Simulation summary

Q: What does PBE give for Cd2Ni3Co3N2 (Pmmm, #47) (uniaxial strain ε = +1.5% along [100])?
A: The density of states within about 0.2 eV of the Fermi energy is 0.835 states/eV per atom, the electron spin polarization in an energy window around E_F is -50.09 % and the largest on-site spin moment is 1.080 μB.

Task: estimate the PBEsol result for GaSb (P6/mmm).
Answer: density of states within about 0.2 eV of the Fermi energy 0.461 states/eV per atom and mean Fermi velocity ⟨v_F⟩ 11.61 10⁵ m/s

Q: What does PBEsol give for TiKPI (R3m, #160)?
A: The density of states within about 0.2 eV of the Fermi energy is 0.562 states/eV per atom, the mean Fermi velocity ⟨v_F⟩ is 1.101 10⁵ m/s, the electron spin polarization in an energy window around E_F is 92.38 % and the largest on-site spin moment is 0.775 μB.

Q: What does SCAN give for CdZnO2 (P4/mmm, #123) (biaxial ε_∥ = +3.6%, (100) plane)?
A: The density of states within about 0.2 eV of the Fermi energy is 0.064 states/eV per atom, the energy difference ΔE with respect to the unstrained lattice is 21.52 meV/atom and the avg. in-plane stress (+ = tension) is 8.174 GPa.

Q: What does LDA give for fluorite-type nickel disilicide (external pressure of 12 GPa)?
A: The density of states within about 0.2 eV of the Fermi energy is 0.289 states/eV per atom and the mean Fermi velocity ⟨v_F⟩ is 6.509 10⁵ m/s.

Q: What does r2SCAN give for Sn2Os2Ho (I4/mmm, #139)?
A: The density of states within about 0.2 eV of the Fermi energy is 1.161 states/eV per atom, the electron spin polarization in an energy window around E_F is -42.85 % and the largest on-site spin moment is 3.752 μB.

Q: What does r2SCAN give for Co3Ti3Ge2Si (P-6, #174) (biaxial ε_∥ = -1%, (0001) plane)?
A: The density of states within about 0.2 eV of the Fermi energy is 0.656 states/eV per atom, the energy difference ΔE with respect to the unstrained lattice is 2.578 meV/atom and the avg. in-plane stress (+ = tension) is -3.115 GPa.

Q: What does PBE give for CuCo2Ni (Pmm2)?
A: The density of states within about 0.2 eV of the Fermi energy is 1.064 states/eV per atom, the mean Fermi velocity ⟨v_F⟩ is 2.613 10⁵ m/s, the electron spin polarization in an energy window around E_F is -70.94 % and the largest on-site spin moment is 1.805 μB.

Task: estimate the WC result for AlGaCo2 (P4/mmm, #123).
Answer: density of states within about 0.2 eV of the Fermi energy 0.518 states/eV per atom and mean Fermi velocity ⟨v_F⟩ 2.572 10⁵ m/s

Q: What does PBE give for Li2TaOsO6 (R3) (+1.2% biaxial strain in the (0001) plane)?
A: The density of states within about 0.2 eV of the Fermi energy is 0.281 states/eV per atom, the electron spin polarization in an energy window around E_F is 34.64 %, the largest on-site spin moment is 1.779 μB, the energy difference ΔE with respect to the unstrained lattice is 1.863 meV/atom and the avg. in-plane stress (+ = tension) is 2.583 GPa.

Task: estimate the LDA result for VInSe4 (Cmmm, #65) (external pressure of 5 GPa).
Answer: density of states within about 0.2 eV of the Fermi energy 0.639 states/eV per atom, electron spin polarization in an energy window around E_F 44.48 % and largest on-site spin moment 0.658 μB

Q: What does PBEsol give for NiCoRuSi6 (P3m1, #156) (biaxial ε_∥ = +2%, (0001) plane)?
A: The density of states within about 0.2 eV of the Fermi energy is 0.364 states/eV per atom, the energy difference ΔE with respect to the unstrained lattice is 10.04 meV/atom and the avg. in-plane stress (+ = tension) is 5.487 GPa.

Task: estimate the SCAN result for PtIrMoW (Pmm2, #25) (uniaxial strain ε = -1% along [001]).
Answer: density of states within about 0.2 eV of the Fermi energy 0.428 states/eV per atom, mean Fermi velocity ⟨v_F⟩ 6.117 10⁵ m/s, energy difference ΔE with respect to the unstrained lattice 2.503 meV/atom and uniaxial stress σ (positive in tension) -5.837 GPa

Q: What does PBE+D3(BJ) give for SrPbGe2O6 (P4/mmm, #123) (at the lattice parameters of BaSrGe2O6) (remark: doubtful)?
A: The density of states within about 0.2 eV of the Fermi energy is 0.057 states/eV per atom.

Task: estimate the r2SCAN result for Bi2P2Se3 (R-3m, #166).
Answer: density of states within about 0.2 eV of the Fermi energy 0.244 states/eV per atom

Task: estimate the LDA result for rocksalt zirconium nitride.
Answer: density of states within about 0.2 eV of the Fermi energy 0.319 states/eV per atom and mean Fermi velocity ⟨v_F⟩ 10.52 10⁵ m/s

Q: What does LDA+SOC give for GaBNAs (P3m1, #156) (external pressure of 0.5 GPa)?
A: The density of states within about 0.2 eV of the Fermi energy is 0.212 states/eV per atom.

Q: What does PBE give for L12 La3In (Pm-3m)?
A: The density of states within about 0.2 eV of the Fermi energy is 1.470 states/eV per atom and the mean Fermi velocity ⟨v_F⟩ is 2.831 10⁵ m/s.

Task: estimate the rev-vdW-DF2 result for TaScSe2Te2 (P3m1, #156) (under uniaxial strain of +2% in the [11-20] direction, other dimensions fixed) (remark: doubtful: the k-mesh, or the interpolation on it, may be too coarse).
Answer: density of states within about 0.2 eV of the Fermi energy 0.650 states/eV per atom

Task: estimate the PBE+D3(BJ) result for MoTiS2Te2 (P-6m2, #187) (biaxial ε_∥ = +1.5%, (0001) plane).
Answer: density of states within about 0.2 eV of the Fermi energy 0.627 states/eV per atom, electron spin polarization in an energy window around E_F 36.89 %, largest on-site spin moment 0.211 μB, energy difference ΔE with respect to the unstrained lattice 4.123 meV/atom and avg. in-plane stress (+ = tension) 2.225 GPa

Q: What does PBE+D3(BJ)-ATM give for NbO2 (niobium dioxide) (I4_1/amd, #141)?
A: The density of states within about 0.2 eV of the Fermi energy is 0.250 states/eV per atom.

Q: What does PBE give for NiPtGeSi (Pmn2_1, #31) (uniaxial strain ε = +3% along [010])?
A: The density of states within about 0.2 eV of the Fermi energy is 0.315 states/eV per atom, the energy difference ΔE with respect to the unstrained lattice is 4.083 meV/atom and the uniaxial stress σ (positive in tension) is 3.152 GPa.

Q: What does WC give for AlNiY (P-62m, #189)?
A: The density of states within about 0.2 eV of the Fermi energy is 0.772 states/eV per atom.

Q: What does PBE give for Zr3CN2 (P-3m1) (+0.75% uniaxial strain along [1-100])?
A: The density of states within about 0.2 eV of the Fermi energy is 0.298 states/eV per atom.

Q: What does PBEsol give for SnGe2Si5 (P3m1, #156) (external pressure of 4 GPa)?
A: The density of states within about 0.2 eV of the Fermi energy is 0.130 states/eV per atom.

Q: What does PBEsol give for delta-WN (P-6m2) (-1.5% biaxial strain in the (0001) plane)?
A: The density of states within about 0.2 eV of the Fermi energy is 0.495 states/eV per atom, the mean Fermi velocity ⟨v_F⟩ is 7.369 10⁵ m/s, the energy difference ΔE with respect to the unstrained lattice is 9.157 meV/atom and the avg. in-plane stress (+ = tension) is -10.08 GPa.

Q: What does revTPSS give for NiPd (R-3m, #166) (ε_biax = +1.5% in the (0001) plane, all other strains zero)?
A: The density of states within about 0.2 eV of the Fermi energy is 1.287 states/eV per atom, the mean Fermi velocity ⟨v_F⟩ is 3.110 10⁵ m/s, the electron spin polarization in an energy window around E_F is -73.66 % and the largest on-site spin moment is 0.824 μB.

Task: estimate the PBEsol result for GaAuScLu (F-43m, #216).
Answer: density of states within about 0.2 eV of the Fermi energy 0.671 states/eV per atom and mean Fermi velocity ⟨v_F⟩ 3.816 10⁵ m/s

Q: What does RPBE give for Y2PTe2S (P-3m1) (at 8 GPa)?
A: The density of states within about 0.2 eV of the Fermi energy is 0.767 states/eV per atom.

Task: estimate the PBEsol result for Al3Mo (I4/mmm, #139).
Answer: density of states within about 0.2 eV of the Fermi energy 0.761 states/eV per atom and mean Fermi velocity ⟨v_F⟩ 3.113 10⁵ m/s

Q: What does PBEsol give for MoAs2 (C2/m) (+5.4% shear strain between [001] and [010])?
A: The density of states within about 0.2 eV of the Fermi energy is 0.329 states/eV per atom, the energy difference ΔE with respect to the unstrained lattice is 11.65 meV/atom and the τ is 4.097 GPa.

Q: What does optB88-vdW give for HfZr3N4 (Cmmm) (+3.38% shear strain between [100] and [001])?
A: The density of states within about 0.2 eV of the Fermi energy is 0.334 states/eV per atom.